Calculated properties

Within r2SCAN+rVV10, NbC(100) grown on Ni<sub>3</sub>Sn<sub>4</sub>(100) is found to have a minimum interfacial distance of 1.82 Å.
Within DFT (r2SCAN), Ti<sub>6</sub>AgIn in P4/mmm is found to have a largest atomic magnetic moment of 0.91 Bohr magnetons, a spontaneous magnetization of 0.00 T and a magnitude of the spin polarization at the Fermi level of 0.00 %.
an Au(111)/rhombohedral LaAlO<sub>3</sub>(11-20) stack was studied in r2SCAN+rVV10 with HSE06 band edges (remark: this method failed a lab check: a barrier's change between two metals on one substrate), where its n-type barrier height equals 2.04 eV and its p-type barrier height equals 3.21 eV.
Within r2SCAN+rVV10 with HSE06 band edges, the TiS<sub>2</sub>/single-layer ZrSe<sub>2</sub> contact (remark: this method failed a lab check: a barrier's change between two contacts, against spectra) is found to have an n-type barrier height of 0.903 eV and a p-type barrier height of 0.139 eV.